Computed values

We ran r2SCAN ΔSCF on r2SCAN+rVV10 geometries on a surface O atom (bonded to H and Si, and to Ru of the adsorbate; 0.3 Å below the adsorbate-free surface's top heavy atom) beside the adsorbed product of the step O-Ru(C5H5)* + H2 → O-RuH* + CpH (earlier: RuCp2 binds at O-H and loses Cp as CpH) on α-cristobalite SiO2 (101) with silanol number αOH = 4.9 nm⁻² (single silanols) (adsorbed at an areal density of 0.61/nm²) (remark: its lab check passed, but had no case like this; the product may have lower forms) and found that its core-level O 1s binding energy (from the vacuum level of the adsorbate-free surface, calibrated to one measured line) is 539.44 eV, its core-level O 1s binding-energy shift (relative to the substrate's own line) is 1.47 eV, its initial-state part of the O 1s shift (relative to the substrate's own line) is 1.29 eV and its final-state (screening) part of the O 1s shift (relative to the substrate's own line) is 0.18 eV.